TiSnTaSe6 (space group P3m1) | r2SCAN+rVV10 | elastic constant C33 38.34 GPa | elastic constant C44 11.21 GPa | Poisson's ratio (Hill average) 0.236
monoclinic BaCaRh4In2 (space group P2/m) | r²SCAN | shortest distance from In to its first shell of neighbours 2.666 Å | longest distance from In to its first shell of neighbours 2.693 Å
orthorhombic YCd2 (space group Cmcm) | PBEsol | computed band gap 0.00 eV
tetragonal CZTS (Cu2ZnSnS4) (space group I-4), -3.6% strain along [110], no Poisson relaxation | PBEsol | energy relative to the unstrained cell 10.96 meV/atom | uniaxial stress, positive in tension -4.899 GPa
TaMnSe5 (space group P21/m), +0.75% uniaxial strain along [010] | r2SCAN+rVV10 (remark: not the ground state) | net magnetic moment 0.55 μB/atom
orthorhombic MgHg2Te3 (space group Imm2) | LMBJ | computed smallest direct gap 0.990 eV
tetragonal Cd2Hg2ZnSe5 (space group I-4m2), +2% strain along [001], no Poisson relaxation | PET-OMAD-S (machine-learned potential) | energy relative to the unstrained cell 2.213 meV/atom | uniaxial stress, positive in tension 1.296 GPa
tetragonal MgFe2B2 (space group I4/mmm) | PBEsol | net magnetic moment 0.00 μB/atom